Calculated properties

Calculations on HfTiV₂O₈ (P2) with DFT (PBE) yield an average volume per atom of 12.0 Å³ per atom.
With DFT-LDA, we obtain for GaAlNP (P3m1) (-3% biaxial strain in the (0001) plane, other dimensions held) (remark: without LO-TO splitting) a top zone-centre optical mode of 720 1/cm.
Calculations on ordered CdSe₀.₂Te₀.₈ (I4/mmm) (+1% uniaxial strain along [110]) with SevenNet-l3i5 (machine-learned potential) yield an average volume per atom of 28.0 Å³ per atom.
Calculations on rocksalt aluminium antimonide (Fm-3m) with DFT (PBEsol) yield a N(E) within ~0.4 eV of EF of 0.533 states/eV per atom.
Calculations on BaSrTi2O6 (P4/mmm) (+0.5% uniaxial strain along [001]) with DFT (PBEsol) yield a cell length a of 3.932 angstrom, a unit-cell parameter c of 7.908 angstrom, a volumetric mass density of 5.660 g/cm³, an average distance from each atom to its closest neighbor of 2.121 angstrom, a shortest Sr nearest-neighbour distance of 2.741 angstrom and a largest Sr–ligand distance in the first coordination shell of 2.780 angstrom.
Calculations on ordered Hg₀.₅Zn₀.₅Te (R-3m) (on the lattice of PbZnTe2) with DFT (r2SCAN) yield an average distance from each atom to its closest neighbor of 3.011 angstrom and a mean distance d_avg of the 6 nearest atoms from the Hg site of 3.187 angstrom.
With AM05, we obtain for Cu2GaAlO4 (P-3m1) a me* of 0.55 m_e.
With DFT (PBEsol), we obtain for GaAlPSb (P3m1) a volumetric mass density of 4.222 g/cm³, an average distance from each atom to its closest neighbor of 2.450 angstrom, a cell length a of 4.088 angstrom, a unit-cell parameter c of 6.779 angstrom and a mean distance d_avg of the 4 nearest atoms from the P site of 2.440 angstrom.
With PET-OMat-S (machine-learned potential), we obtain for Na2LiAg2F5 (Imm2) (at 9 GPa) an average volume per atom of 11.8 Å³ per atom.
Calculations on β-gallium monosulfide (P6₃/mmc) (+2% biaxial strain in the (0001) plane) with MACE-MPA-0+D3(BJ) (machine-learned potential) yield a lowest Γ-point phonon frequency excluding acoustic modes (imaginary reported as negative) of 24.80 1/cm.
With r²SCAN+rVV10, we obtain for Ge₂Si₃C₃Sn₂ (R3m) (remark: doubtful: it includes the strain energy of another functional's geometry) an E_f of 0.41 eV/atom.
With EAM (force field), we obtain for B2 AuMg (Pm-3m) (remark: without LO-TO splitting) a top zone-centre optical mode of 255 1/cm.